Q: What does r²SCAN+rVV10 give for BF3/m-ZrO2(-111) (clean surface) (undissociated, 0.75 molecules/nm²) (remark: not checked against measurements)?
A: The adsorbate binding energy E_b (more negative = stronger binding) is -2.48 eV.

Q: What does r²SCAN give for Sc substituting for Al at the Al3Sc(111)/Ta-terminated WC-type TaN(0001) coincidence interface (antisite areal density 1/0.87 nm⁻², 1:4 coincidence-site supercell, twisted by 0°, with -1.6% and -1.6% strain on TaN) (remark: not checked against measurements; an idealized interface, with no sites tried inside the TaN; the host has moments that may be an artifact; the conductor would break within itself first)?
A: The free-surface segregation energy from a substitutional site in bulk Al3Sc (negative if bound) (antisite atom on the TaN fracture surface) is -0.45 eV.

Q: What does CCSD(T)//ωB97X-D3(BJ) give for the dissociation of F3NO into NF3 and O in the gas phase (remark: not checked against measurements)?
A: The bond cleavage energy at 0 K is 2.80 eV.

Task: estimate the PBE0-D3(BJ)//ωB97X-D3(BJ) result for the gas-phase dissociative electron attachment e⁻ + AlH2(nBu) → AlH(nBu) + H⁻ (remark: not checked against measurements).
Answer: thermochemical threshold at 0 K 2.81 eV